DFT results

When Sr3Co2TiO9 (C2) is calculated with r2SCAN+U, the cobalt 3d occupation number per atom is 6.8, the occupied Co 3d band center relative to the Fermi level is -4.83 eV, the titanium 3d occupation number per atom is 2.0, the occupied Ti 3d band center relative to the Fermi level is -3.23 eV, the oxygen 2p occupation number per atom is 5.1 and the occupied O 2p band center relative to the Fermi level is -2.35 eV.
We ran r2SCAN+U on monoclinic AgMnV₂O₇ (silver manganese vanadium oxide) (C2) and found that its silver 4d occupation number per atom is 9.8, its normalized first moment of the occupied Ag 4d projected density of states about the VBM is -1.77 eV, its manganese 3d occupation number per atom is 4.8, its normalized first moment of the occupied Mn 3d projected density of states about the VBM is -4.16 eV, its vanadium 3d occupation number per atom is 2.9 and its normalized first moment of the occupied V 3d projected density of states about the VBM is -4.51 eV.